DFT results

Calculations on Au2Ir2Te5 (Pm) with r2SCAN+rVV10 yield a computed band-gap energy of 0.00 eV.

Calculations on Li2Sr12Mn4Ru3O27 (P3, trigonal) with r2SCAN+U yield a net spin moment of 0.00 μB/atom.

With DFT-r2SCAN, we obtain for CuNiO3 (R-3, rhombohedral) a net spin moment of 0.20 μB/atom.

Calculations on AlBO3 (C2/c) with a fit to the RPA's screening (on r2SCAN's bands) yield a range-separation parameter μ of 1.58 Å⁻¹.

With DFT-r2SCAN, we obtain for orthorhombic Ca2Si a net spin moment of 0.00 μB/atom.

Calculations on Cd2FeOsO6 (P21/c, monoclinic) with r2SCAN+U yield a calculated density of 8.37 g/cm3 and a decomposition energy (negative if stable) of 27 meV per atom.

Calculations on TiVN2 (I41/amd) with r2SCAN, at 300 K with vibrations yield a r2SCAN volume at 300 K including vibrational effects of 9.38 Å³/atom.

Calculations on BeB2O4 (I-42d, tetragonal) with G0W0@r2SCAN yield a computed E_g,dir − E_g (G0W0, no excitonic effects) of 0.21 eV.